First-principles data

crystal, symmetry, method, DOS within ~0.4 eV of EF [states/eV per atom]
Lu2 Pd6 Sc3 Y1, Immm, r²SCAN+D3(BJ)-ATM, 0.595